Calculated properties

r²SCAN-D4//ωB97X-D3(BJ) run on gas-phase dissociative ionization e⁻ + TaF4(OSiMe3) → TaF3(OSiMe3) + F⁺ + 2 e⁻ (remark: not checked against measurements) finished: thermodynamic threshold (T = 0 K) = 23.73 eV
LAK on r²SCAN geometries run on amorphous Ga-Zn oxide (Ga:Zn = 1:2), O atom (neighbours Ga at 1.87 Å (which has 4 O), Zn at 1.98 Å (4 O), Zn at 2.03 Å (4 O), Zn at 2.15 Å (4 O); 2.49 Å from the defect) at interstitial H (charge 0; as H on metal; nearest metals Zn at 1.7 Å, Zn at 1.9 Å, Zn at 2.9 Å, Zn at 3.0 Å and Ga at 3.1 Å) (remark: a learned potential made the glass; this form is never the stable one in HSE06) finished: Fermi contact coupling A_iso of ¹⁷O = -42.4 MHz, ¹⁷O hyperfine tensor eigenvalue closest to zero = -24.9 MHz, intermediate-magnitude ¹⁷O A-tensor principal component = -25.5 MHz, largest-magnitude ¹⁷O A-tensor principal component = -76.9 MHz
ωB97M-V//ωB97X-D3(BJ) run on the gas-phase dissociative ionization e⁻ + CH3I → CH2I + H⁺ + 2 e⁻ finished: thermodynamic threshold (T = 0 K) = 17.74 eV
r2SCAN meta-GGA run on 4H-SiC (space group P6₃mc) in which Bi replaces 6.25% of the C atoms (3.0×10²¹ cm⁻³), neutral dopant in a periodic supercell, hexagonal site with 4 Si neighbors, undoped r2SCAN lattice parameters, 3m site symmetry, without SOC (remark: not checked against measurements; another form is close in energy, and other methods may prefer it; the valence band edge is ill-defined) finished: theoretical mean energy of the second-lowest majority-spin impurity band in the gap (above the valence band edge) = 1.14 eV, theoretical bottom of the second-lowest majority-spin impurity band in the gap (above the valence band edge) = 0.31 eV, theoretical top of the second-lowest majority-spin impurity band in the gap (above the valence band edge) = 2.20 eV, filling of the second-lowest majority-spin impurity band in the gap = 97 %, share on Bi of the second-lowest majority-spin impurity band in the gap = 32 %, neighbor-atom character around Bi of the second-lowest in-gap impurity band in the majority-spin channel = 24 %
ωB97M-V/C-PCM//B3LYP-D4 with no outer waters and a literature proton hydration energy run on the aqueous equilibrium [Ce(HSO4)(H2O)7]²⁺ ⇌ [Ce(SO4)(H2O)7]⁺ + H⁺, ligand, in any protonation state: sulfate (remark: the same calculation in ωB97M-V/SMD missed its lab check) finished: ionisation constant pKa at 25 °C = -8.4
DFT-LDA run on polar orthorhombic (Pca21) HfO2 with Ti on 6.25% of the cation sites, in-plane cell vectors of the polar phase's (111) plane scaled by +1% biaxial strain, own orientation of lowest energy, one special quasi-random Hf30Ti2O64 cell (remark: not checked against measurements) finished: energy referenced to the polar Pca21 film = 0.0 meV per formula unit
optB88-vdW//rev-vdW-DF2 run on elementary step AlBrI3* → AlI3* + Br* at the Al/Sc-terminated (111) surface of Al3Sc (remark: the same calculation in rev-vdW-DF2 missed its lab check; a lower path, on which other bonds change too, may exist) finished: activation energy from the adsorbed reactant = 0.89 eV
r²SCAN+rVV10 run on unsupported (011) nanosheet comprising 8 cationic layers of antipolar Pbca-ZrO2, orientation given for a 10.1 × 5.3 × 5.1 Å bulk cell, each surface carrying 6 adsorbed H2O per 74 Å² (remark: not checked against measurements; sensitive to the arrangement of H) finished: absolute value of the vacuum-level discontinuity across the film = 0.01 eV, IE shift vs. bare film (from bulk Ev, avg. of both faces) = -0.84 eV
r²SCAN+rVV10 run on phosphosilicate glass (P/Si molar ratio 0.125, simulated as Si32P4O74), one He atom, TS geometry, bottleneck site of one supercell, within a ring formed by 5 Si, 1 P and 6 O atoms, centred 2.12 Å from the closest atom of the undistorted network, shortest contact He···O = 2.33 Å (remark: the glass is a bond-switching model) finished: Bader charge on He = -0.02 e, maximum displacement magnitude among the glass matrix atoms = 0.27 angstrom, strain energy of the glass network = 0.06 eV
GGA-PBEsol run on orthorhombic TiSi2 in Fddd, No. 70, randomly distributed N interstitials, defect-to-lattice-site ratio 11.9:100 (remark: a cell changed shape, which a film might not allow) finished: electronic density of states at the Fermi energy, N(EF) = 0.42 states/(eV atom)
RPBE run on MgAg2In in Fm-3m (remark: not checked against measurements; the lattice has imaginary phonons at 295 K in one or more functionals) finished: G/A (ballistic) across (001) = 0.601 ×10¹⁵ S/m², G/A (ballistic) across (110) = 0.587 ×10¹⁵ S/m², G/A (ballistic) across (111) = 0.608 ×10¹⁵ S/m², direction-averaged specific Sharvin conductance = 0.597 ×10¹⁵ S/m²
rev-vdW-DF2 run on clean Co(0001) single-crystal surface, ordered monolayer of the amine C18H39N (R-NH2 → RNH2*, R = octadecyl), surface density 3.81 molecules per nm², 1 in each cell (remark: this kind of calculation missed its lab check; such tilts were far too large) finished: chain tilt θt away from the perpendicular to the surface = 52 °